{"compound": "an α-In2Se3-type monolayer of Ga2SeTe2 (Te-Ga-Se-Ga-Te from the bottom)", "system": "lowest form kept from a search in a 1×1 cell, on the polar form's lattice, space group Amm2", "method": "r2SCAN+rVV10", "remark": "not checked against measurements; the polar form has no barrier to reversal; only roughly relaxed, and may have returned to the polar or another known form", "magnitude of the potential step across it [V]": 0.00, "thickness t between the top and bottom planes of atoms [Å]": 6.73}